Simulation summary

Crystal & Symmetry & System & Method & Remark & Result \\
\hline
AuMnO$_{2}$ & C2/m & - & DFT-HSE06 & not the ground state & lowest optical phonon at the zone centre (negative if imaginary) 103.9 cm⁻¹ \\
TaNi$_{2}$In & Fm-3m & - & PET-OMAD-S (machine-learned potential) & - & bulk modulus 185 GPa \\
YZrNi$_{4}$Al$_{2}$ & P-6m2 & - & DFT-HSE06 & - & volume 15 Å³/atom \\
SrCaN$_{4}$ & C2 & -1% uniaxial strain parallel to [010] & DFT-HSE06 & - & calculated band gap 0.0 eV \\